Computed values

According to RPBE//rev-vdW-DF2, the reaction NH3* → NH2* + H* on Ru(0001) precovered with 2.9 tmm per nm² (1.02 nm² cell, tmm: trimethylenemethane) (remark: not checked against measurements) has an energy of reaction with all species adsorbed separately of -0.23 eV.

At the r2SCAN level, GaAs (F-43m) at a substitutional Cd doping level of 6.9×10²⁰ cm⁻³ (Ga-site dopant fraction x = 3.12%) (periodic dopants in charge state q = 0, undoped lattice parameters from r2SCAN, w/o SOC) (remark: the same calculation in HSE06 missed its lab check) shows a theoretical doped-minus-undoped band gap difference using the host-like band edges of -0.052 eV.

At the ωB97M-V/SMD//B3LYP-D4 with no outer waters level, [AuCl3(H2O)](aq) (singlet square-planar complex) shows a HOMO energy of -10.664 eV, a LUMO level (possibly a diffuse orbital) of -2.489 eV, a ΔG_solv (implicit solvent) of -72.8 kJ/mol and an electric dipole moment (μ) of 8.38 D.

According to LAK on r²SCAN geometries, R3m InGaZnO4 with 25% of the In atoms replaced by Nb (3.1×10²¹ cm⁻³) (crystal with Ga and Zn in separate layers, periodic array of neutral dopants, at the undoped r2SCAN lattice, site symmetry 3m, no spin-orbit coupling) (remark: not checked against measurements; another form is close in energy, and other methods may prefer it; its carriers are neither clearly free nor bound) has a mean energy of the majority-spin Nb d level in the conduction band (above the valence band edge) of 3.18 eV, a bottom of the majority-spin Nb d level in the conduction band (above the valence band edge) of 2.35 eV, a top of the majority-spin Nb d level in the conduction band (above the valence band edge) of 3.65 eV, a filling of the majority-spin Nb d level in the conduction band of 53 % and a share on Nb of the majority-spin Nb d level in the conduction band of 76 %.

At the HSE06 level, Cu on Ti's site in anatase TiO2 (I41/amd) (charge 0, spin 3/2, about C2v symmetry, nucleus: Ti with 6 O at 1.88 to 1.98 Å, 3.75 Å from the atom with the most spin, mean of 2 alike) (remark: hardly checked against measurements for such a metal; a lower, rearranged state exists) shows a ⁴⁷Ti isotropic hyperfine coupling constant of -1.37 MHz and an axial component of the ⁴⁷Ti hyperfine tensor, (A∥ − a_iso)/2 of -0.35 MHz.

According to transition-state theory on optB88-vdW//r²SCAN+rVV10 (no better than guessing on published processes), the initial uptake of MoO2Cl2 after the inhibitor trimethoxy(phenyl)silane (100 Pa; a layer with a one-molecule gap in each cell wherever it stays) on clean Mo(110) vs. amorphous SiO2 with 4.1 OH/nm² (at 10 Pa precursor) (remark: r2SCAN+rVV10 missed its lab check on sticking probabilities; first steps on ideal surfaces, not a film's selectivity; one patch of a glass that a learned potential made; the slab has a lower form; this approach missed its lab check on selectivity; uptake on Mo(110) may be too high) has a log10 uptake rate on Mo(110) minus log10 uptake rate on SiO2 at 250 °C of 2.7.

According to DD-PBE0 on HSE06 geometries, Si on In's site next to interstitial O in bixbyite In2O3 (Ia-3) (charge 0, spin 1/2, on the In site with 6 O at a mean 2.19 Å, about C1 symmetry, nucleus: In with 6 O at 2.07 to 2.28 Å, 2.07 Å from the atom with the most spin) (remark: this charge is never the stable one) has a NQCC of ¹¹⁵In of 160 MHz and a Voronoi spin population of the atom of -0.005 electrons.

According to LAK on r²SCAN geometries, an O atom (bonded to 1 Ga and 2 Zn at 1.83 to 2.02 Å) in melt-quenched amorphous InGaZnO4 (quench rate 3 K/ps) (melt-quench model no. 7, without defects) (remark: such values missed their lab check; a learned potential made the glass) has a ¹⁷O C_Q of 3.41 MHz.

According to harmonic transition-state theory on r²SCAN+rVV10//rev-vdW-DF2, the reaction Al(CH3CH(CH2)CH3)3F* + TiF3* → Al(CH3CH(CH2)CH3)2F* + Ti(CH3CH(CH2)CH3)F3* on Al-terminated γ-TiAl(110) (remark: the same calculation in rev-vdW-DF2 missed its lab check on barriers; the slab's lower magnetic state isn't used) has a log10 of the backward rate constant in site⁻¹ s⁻¹ at 300 °C and unit coverages of 1.6.

According to r²SCAN with semicore states, an O atom (bonded to 3 In at 2.02 to 2.07 Å) in In-Ga-O in the amorphous phase (In:Ga at. ratio 3:1) (melt-quench model no. 4, without defects) (remark: such values missed their lab check; a learned potential made the glass) has a ¹⁷O C_Q of 5.90 MHz.

At the optB86b-vdW on r²SCAN geometries level, interstitial Si in Ti2AlN (P63/mmc) (remark: not checked against measurements) shows a solution energy of Si relative to bulk Si of 1.38 eV.

At the r²SCAN-D4//ωB97X-D3(BJ) level, the gas-phase ion-pair formation e⁻ + Ru(allyl)2 → Ru(allyl)⁺ + allyl⁻ + e⁻ (remark: not checked against measurements; a ground state's spin is unsure) shows a thermochemical threshold at 0 K of 9.33 eV.